Simulation summary

Q: What does DFT (r2SCAN) give for HoAuIn (space group P-62m)?
A: The second-order elastic constant C$_{11}$ is 161 GPa, the second-order elastic constant C$_{12}$ is 57.5 GPa, the second-order elastic constant C$_{13}$ is 85.4 GPa, the second-order elastic constant C$_{33}$ is 101 GPa and the second-order elastic constant C$_{44}$ is 65.1 GPa.

Q: What does DFT (r2SCAN) give for VFe2Pt2 (space group C2/m)?
A: The second-order elastic constant C$_{46}$ is -1.7 GPa.

Task: estimate the r2SCAN+rVV10 result for C14H14S2 (space group P21/c).
Answer: formation energy relative to the convex hull 135 meV/atom, cohesive energy per atom 4.91 eV/atom and mass per unit volume 1.41 g/cm^3

Q: What does DFT (r2SCAN) give for orthorhombic Ta$_{6}$W$_{5}$Ir (space group Immm)?
A: The second-order elastic constant C$_{44}$ is 103 GPa, the second-order elastic constant C$_{55}$ is 132 GPa and the second-order elastic constant C$_{66}$ is 103 GPa.

Task: estimate the DFT (r2SCAN) result for monoclinic NiAuBi$_{3}$ (space group C2/m).
Answer: energy width ΔE of the hyperbolic window 0.00 eV and mean imaginary part of the interband dielectric function from 800 to 2500 nm 44

Task: estimate the DFT (r2SCAN) result for BaCu2Ge3O9·H2O (space group Cmcm).
Answer: m$_{h}$* along a 0.87 m₀

Task: estimate the hybrid DFT (HSE06) result for hexagonal BaCuP (space group P6$_{3}$/mmc).
Answer: calculated E$_{g}$ 0.3 eV

Task: estimate the DFT (r2SCAN) result for monoclinic FeRhAs$_{6}$ (space group C2/m).
Answer: average volume per atom 19 A^3/atom